First-principles data

Compound & Space group & Case & Theory & Remark & Result \\
\hline
alpha-Al$_2$O$_3$ & R$\bar{3}$c & substitutional carbon impurity at the aluminum site paired with a substitutional chlorine impurity at the oxygen site ($\mathrm{C_{Al}}$–$\mathrm{Cl_{O}}$), charge +1, spin 1/2, about C1 symmetry, nucleus: O with 1 C at 1.40 Å and 3 Al at 1.95 to 2.18 Å, 1.4 Å from the atom with the most spin & r²SCAN on HSE06 geometries & - & quadrupole coupling eQVzz/h of ¹⁷O -9.21 MHz; net spin on the atom (in its Voronoi cell) 0.046 electrons \\
interstitial N at the coincidence interface of B20 CoSi(001) with O-terminated α-quartz SiO2(0001) & - & Γ = 1/1.54 atoms/nm², 8:7 interface supercell, twisted by 0°, SiO$_2$ lattice strained 2.9% and 1.8% & PBEsol & the same calculation in r2SCAN missed its lab check; an idealized interface, with no sites tried inside the SiO2; the partner has distorted; the host has moments that may be an artifact; the interface was relaxed in a higher electronic state; the fracture surfaces are metastable; the conductor would break within itself first; the bare oxygen-rich face may have a lower form & Rice-Wang change in the work of separation per solute atom (negative if embrittling) (solute on the CoSi fracture surface) -0.30 eV \\
clean GaN(10$\bar{1}$0) surface & - & reaction Al(CH3)3(g) → Al(CH3)2* + CH3* (dissociative adsorption; Al(CH3)2 goes to the N atom and CH3 to the Ga atom) at two top atoms that face each other across a trough (bare Ga and bare N), 1.32 nm² supercell & ωB97M-V//r²SCAN+rVV10 & not checked against measurements & adsorption energy before reaction (negative if bound) -2.23 eV; reaction energy (from the separated reactants to the product) -2.51 eV \\
the gas-phase protolysis TaH3Cp2 + CH3SH → TaH2(CH3S)Cp2 + H2 & - & - & r²SCAN-D4//ωB97X-D3(BJ) & the same calculation in ωB97M-V missed its lab check on activation energies & activation enthalpy at 298 K (from separated reactants, singlet path) 106.4 kJ/mol \\